Simulation summary

Calculations on the removal of one surface atom as CH(g) on initially unpassivated, dimerized diamond (100) in the symmetric (2×1) structure, after adsorbing 7.9 hydrogen atoms per nm² (1.01 nm² cell) with rev-vdW-DF2//r2SCAN+rVV10 (remark: not checked against measurements; an upper bound; its electronic state is in doubt; r2SCAN+rVV10's magnetism here may be an artefact) yield a removal energy (at the easiest site found, with any ligands taken from the surface) of 10.55 eV. Calculations on the reaction 2 RuAl(s) + Ru(tmm)(CO)3(g) → Al2O3(s) + 3 Ru(s) + 11/2 C(s) + 3/2 CH4(g) (tmm: trimethylenemethane) with rev-vdW-DF2 (remark: this method missed its lab check, putting depositions too far uphill) yield an electronic reaction energy of -11.11 eV, a reaction free energy with each gas at 1 bar (200 °C) of -10.55 eV, a reaction free energy with each gas at 1 bar (300 °C) of -10.43 eV and a reaction free energy with each gas at 1 bar (400 °C) of -10.30 eV.